Simulation summary

Within r2SCAN, Nb at the Hf position (Nb_Hf) in Hf2Ge (I4/mcm, tetragonal) (1 in every 16 substituted) is found to have an electronic DOS in a window of about ±0.4 eV centered on the Fermi energy of 0.376 states/eV per atom.

Within r2SCAN, a neutral Zr vacancy (site 1 of 2) in Zr4InC2S (P-6m2) (32-atom cell) is found to have an electronic DOS in a window of about ±0.4 eV centered on the Fermi energy of 0.301 states/eV per atom.

TiPt4Ni3Si8 (Pm, monoclinic) was studied in r2SCAN, where its electronic DOS in a window of about ±0.4 eV centered on the Fermi energy equals 0.384 states/eV per atom.

Within SOGGA11, ordered Sr1.75Ca0.25RuGa (R3m, rhombohedral) is found to have an electronic DOS in a window of about ±0.4 eV centered on the Fermi energy of 0.690 states/eV per atom.

Zn at the Au position (Zn_Au) (11-fold site) in Au2CuSn (R3m, rhombohedral) (12.5% Zn doping) was studied in PBEsol, where its electronic DOS in a window of about ±0.4 eV centered on the Fermi energy equals 0.345 states/eV per atom.

Within HSEsol, a neutral Ru vacancy (V_Ru) in Mo3Ru (Pm-3n, cubic) (calculated in a cell of 32 atoms) is found to have an electronic DOS in a window of about ±0.4 eV centered on the Fermi energy of 0.835 states/eV per atom.

Neutral Cu on the Pd site (Cu_Pd) in PdAu6Cu (P4/mmm, tetragonal) (calculated in a cell of 32 atoms) was studied in PBEsol, where its electronic DOS in a window of about ±0.4 eV centered on the Fermi energy equals 0.314 states/eV per atom.

Within HSE06, Pb at the Ni position (Pb_Ni) in ZrNi2Si2 (I4/mmm, tetragonal) (1 in every 10 substituted) is found to have an electronic DOS in a window of about ±0.4 eV centered on the Fermi energy of 0.295 states/eV per atom.

Within HSE06, V substituting for Ti in ZrTiCu (P4/nmm) (1 in 8) is found to have an electronic DOS in a window of about ±0.4 eV centered on the Fermi energy of 0.582 states/eV per atom.

Within HSE06, a neutral Cu-on-Al antisite in RhPdCuAl (F-43m) (32-atom cell) is found to have an electronic DOS in a window of about ±0.4 eV centered on the Fermi energy of 0.306 states/eV per atom.

Y6Pd3In22Sn2 (P2, monoclinic) (two solute atoms far from each other) was studied in r2SCAN+SOC, where its electronic DOS in a window of about ±0.4 eV centered on the Fermi energy equals 0.376 states/eV per atom.

Within LDA, Ga at the Si position (Ga_Si) (5-fold site) in ThIrSi3 (I4mm, tetragonal) (with 16.7% gallium and -2% equibiaxial strain parallel to (001) in the ordered crystal's frame) is found to have an electronic DOS in a window of about ±0.4 eV centered on the Fermi energy of 0.402 states/eV per atom.

VF3 (Pm-3m) was studied in r2SCAN+D3(BJ), where its electronic DOS in a window of about ±0.4 eV centered on the Fermi energy equals 0.605 states/eV per atom, its DOS spin polarization near E_F equals 100 % and its highest spin magnetic moment among all atomic sites equals 1.657 Bohr magnetons.

Mg3Ag2Al7 (R-3m, rhombohedral) was studied in PBEsol+D3(BJ), where its electronic DOS in a window of about ±0.4 eV centered on the Fermi energy equals 0.344 states/eV per atom.

A neutral V-on-Pt antisite (12-fold site) in V2FePt6 (P-62m) (27-atom cell) was studied in r2SCAN (remark: not the ground state; doubtful), where its electronic DOS in a window of about ±0.4 eV centered on the Fermi energy equals 0.754 states/eV per atom, its DOS spin polarization near E_F equals -11.43 %, its total spin magnetic moment of the cell equals 5.299 Bohr magnetons and its highest spin magnetic moment among all atomic sites equals 3.193 Bohr magnetons.

Within r2SCAN, Al2B2PSb2As (Cm, monoclinic) is found to have an electronic DOS in a window of about ±0.4 eV centered on the Fermi energy of 0.093 states/eV per atom and a ΔH_mix relative to Al2B2PAs3 (Cm) and Al2B2PSb3 (Cm) of 87.80 meV per atom.

Hf at the vanadium position (Hf_V) in L12 VPt3 (1 in every 8 substituted) was studied in r2SCAN, where its electronic DOS in a window of about ±0.4 eV centered on the Fermi energy equals 0.811 states/eV per atom, its DOS spin polarization near E_F equals 53.04 %, its total spin magnetic moment of the cell equals 9.996 Bohr magnetons and its highest spin magnetic moment among all atomic sites equals 1.814 Bohr magnetons.

Within r2SCAN, Pd at the Cu position (Pd_Cu) in BaCuSi (P-6m2, hexagonal) (1 in every 12 substituted) is found to have an electronic DOS in a window of about ±0.4 eV centered on the Fermi energy of 0.725 states/eV per atom.

Within AM05, Zn3Ga5 (R-3m, rhombohedral) is found to have an electronic DOS in a window of about ±0.4 eV centered on the Fermi energy of 0.371 states/eV per atom.

Within LDA, Ca2RhZn3 (R-3m, rhombohedral) is found to have an electronic DOS in a window of about ±0.4 eV centered on the Fermi energy of 0.600 states/eV per atom.

ScTiRu6B (F-43m, cubic) was studied in HSE12s, where its electronic DOS in a window of about ±0.4 eV centered on the Fermi energy equals 0.805 states/eV per atom.

ordered Ta0.5Nb1.5C (Pmn21, orthorhombic) was studied in r2SCAN, where its electronic DOS in a window of about ±0.4 eV centered on the Fermi energy equals 0.318 states/eV per atom.

Ag7In (Fm-3m, cubic) was studied in PBEsol, where its electronic DOS in a window of about ±0.4 eV centered on the Fermi energy equals 0.243 states/eV per atom.

Neutral Pt on the Si site (Pt_Si) (next to 4 Mo and 2 Pt) in MoPt2Si3 (Pmc21, orthorhombic) (calculated in a cell of 24 atoms) was studied in r2SCAN, where its electronic DOS in a window of about ±0.4 eV centered on the Fermi energy equals 0.337 states/eV per atom.

Within r2SCAN+SOC, Ti4PdAu (P4/mmm, tetragonal) is found to have an electronic DOS in a window of about ±0.4 eV centered on the Fermi energy of 0.689 states/eV per atom.

Within r2SCAN, neutral Mg on the Se site (Mg_Se) (next to 1 Mg and 3 Sc) in MgYSc4Se8 (R3m, rhombohedral) (calculated in a cell of 28 atoms) is found to have an electronic DOS in a window of about ±0.4 eV centered on the Fermi energy of 0.609 states/eV per atom.

A neutral Ge vacancy (V_Ge) in BaPdGe2 (R-3m, rhombohedral) (calculated in a cell of 52 atoms) was studied in PBEsol, where its electronic DOS in a window of about ±0.4 eV centered on the Fermi energy equals 0.383 states/eV per atom.

V3P (Pm-3n, cubic) was studied in HISS, where its electronic DOS in a window of about ±0.4 eV centered on the Fermi energy equals 0.302 states/eV per atom.

Within PBEsol, Be at the Si position (Be_Si) in Co2AlSi2 (P-3m1, trigonal) (16.7% Be doping) is found to have an electronic DOS in a window of about ±0.4 eV centered on the Fermi energy of 0.527 states/eV per atom.

Within r2SCAN, Pt substituting for Co in Ti3IrCo2 (P4/mmm) (1 in 8) (remark: doubtful: it relaxed to a cell whose proportions differ from the given one's by over 8%) is found to have an electronic DOS in a window of about ±0.4 eV centered on the Fermi energy of 0.749 states/eV per atom, a DOS spin polarization near E_F of 44.11 %, a total spin magnetic moment of the cell of 10.84 Bohr magnetons and a highest spin magnetic moment among all atomic sites of 1.626 Bohr magnetons.

Within HISS, Pb at the In position (Pb_In) in Au4InBi (Cmcm, orthorhombic) (12.5% Pb doping) (remark: doubtful) is found to have an electronic DOS in a window of about ±0.4 eV centered on the Fermi energy of 0.271 states/eV per atom.

Within HSE06, Sc at the Cu position (Sc_Cu) in Ba2CuO3 (Immm, orthorhombic) (1 in every 5 substituted) (remark: doubtful: a missing or small moment may come from starting with too little spin, or none) is found to have an electronic DOS in a window of about ±0.4 eV centered on the Fermi energy of 0.108 states/eV per atom.